Computed values

K2PdF3Br(010) surface [Amm2], 14.8 Å film
functional: DFT-PBEsol
ionization potential (IP): 4.59 eV

MgAuP(11-20) surface [P3m1], 10.3 Å film
functional: vdW-DF3-opt1
ionization potential (IP): 4.95 eV

Ga4AlP4Sb [Cm], (010) surface, 7.9 Å film
functional: SOGGA
ionization potential (IP): 5.15 eV

rutile SnO2(101) surface [P42/mnm], 10.7 Å film
functional: hybrid DFT (HSE06)
ionization potential (IP): 8.31 eV
observed: SnO2 (P42/mnm): ionisation energy 8.6 eV

FeSeS(010) surface [P21/c], 8.3 Å film
functional: DFT (r2SCAN)
ionization potential (IP): 5.10 eV

BaTiV2O8(10-10) surface [P-3m1], 14.3 Å film
functional: vdW-DF3-opt1
ionization potential (IP): 7.78 eV

In2HfO5, (001)-oriented film, about 11 Å thick (on the ordered crystal's own axes)
functional: vdW-DF
ionization potential (IP): 6.22 eV

TiSn4S5Se5 [Cm], nanosheet, 2 layers
functional: r²SCAN+rVV10
remark: doubtful
ionization potential (IP): 6.22 eV

NbS2H, Te(S) center in a sheet, 1 in 18
functional: HSEsol
remark: doubtful
ionization potential (IP): 7.09 eV

InGeS3, nanosheet
functional: hybrid DFT (HSE06)
ionization potential (IP): 6.89 eV

Li2ZrO3(010) surface [Cmmm], 19.0 Å film
functional: DFT-PBEsol
ionization potential (IP): 5.95 eV

Te2As2Se [R-3m], nanosheet, 1 layer
functional: HSE03
ionization potential (IP): 5.06 eV

GeO2(100) surface [Pnma], 4.8 Å film
functional: TASK
ionization potential (IP): 7.62 eV

ordered Rb0.5K0.5CdAs(11-20) surface [P-3m1], 6.8 Å film
functional: DFT (r2SCAN)
ionization potential (IP): 3.94 eV

MnS2O6F2 [P-3], sheet, 2 layers
functional: r²SCAN+D3(BJ)
ionization potential (IP): 6.56 eV

H2Cd2O3 [P-3m1], nanosheet, 1 layer
functional: HISS
ionization potential (IP): 5.10 eV

tetragonal KBH4(001) surface, 13.0 Å film
functional: hybrid DFT (HSE06)
ionization potential (IP): 7.57 eV

ordered SnS0.2Se0.8(100) surface [C2/m], 6.0 Å film
functional: hybrid DFT (HSE06)
ionization potential (IP): 5.13 eV

Ca3W2N6 [I4/mmm], (101) surface, 3.8 Å film
functional: DFT-PBEsol
ionization potential (IP): 4.75 eV

Rb2NaRhCl6(10-10) surface [P-3m1], 12.0 Å film
functional: MS2
ionization potential (IP): 5.64 eV

SrInP(100) surface [Pnma], 3.7 Å film
functional: DFT (r2SCAN)
ionization potential (IP): 3.73 eV

Ga2NP(110) surface [Pmc21], 6.1 Å film
functional: r²SCAN+D3(BJ)-ATM
ionization potential (IP): 5.75 eV

NaCaClBr2(100) surface [Cmcm], 6.2 Å film
functional: WC
ionization potential (IP): 5.59 eV

HgGeSe(010) surface [P21/m], 7.9 Å film
functional: HISS+SOC
ionization potential (IP): 4.85 eV